## amorphous ternary oxide containing indium and gallium in a mole ratio of 1 to 1, O atom (neighbours Ga at 2.01 Å (which has 5 O), In at 2.19 Å (5 O), In at 2.21 Å (6 O), Ga at 2.31 Å (4 O); 2.3 Å from the defect) at an O vacancy holding one H (charge +1; as H on metal; the missing O was bonded to 3 In and 1 Ga; nearest metals Ga at 1.8 Å, In at 2.3 Å, In at 2.4 Å, Ga at 3.2 Å and In at 3.3 Å)
r2SCAN results
remark: such values missed their lab check; a learned potential made the glass
¹⁷O quadrupole coupling constant (C_Q): 3.32 MHz
electric field gradient asymmetry parameter: 0.80

## a-InGaZnO (In:Ga:Zn = 4:2:3), O atom (bonded to 1 In and 2 Zn; to 1 In, 1 Ga and 2 Zn without the defect; 2.80 Å from the defect) at an O vacancy holding one H (charge +1; as H on metal; the missing O was bonded to 1 In, 1 Ga and 1 Zn; nearest metals Ga at 1.9 Å, Zn at 2.3 Å, In at 2.6 Å, Zn at 3.0 Å and In at 3.5 Å)
r2SCAN results
remark: such values missed their lab check; a learned potential made the glass
¹⁷O quadrupole coupling constant (C_Q): 3.68 MHz
electric field gradient asymmetry parameter: 0.63

## a-InGaZnO₄ (low density, 5.24 g/cc), O atom (bonded to 3 In and 1 Zn; 2.84 Å from the defect) at interstitial H (charge -1; as H on metal; nearest metals In at 1.8 Å, In at 2.8 Å, Ga at 3.0 Å, Zn at 3.2 Å and In at 3.3 Å)
HSE06 on r2SCAN geometries results
remark: such values missed their lab check; a learned potential made the glass; usually not the lowest form at this charge; includes a lasting rearrangement of the glass; the sign means little, as η is near 1
¹⁷O quadrupole coupling constant (C_Q): 1.64 MHz

## amorphous ternary oxide containing indium and gallium in a mole ratio of 2 to 1, O atom (bonded to 4 In; to 3 In without the defect; 2.80 Å from the defect) at interstitial H (charge -1; as a hydroxyl; nearest metals Ga at 2.4 Å, In at 2.5 Å, Ga at 2.6 Å, In at 2.6 Å and In at 2.7 Å)
HSE06 on r2SCAN geometries results
remark: such values missed their lab check; a learned potential made the glass; metals trap two of the electrons, and in HSE06 such forms are almost never as stable as charge +1
¹⁷O quadrupole coupling constant (C_Q): -2.64 MHz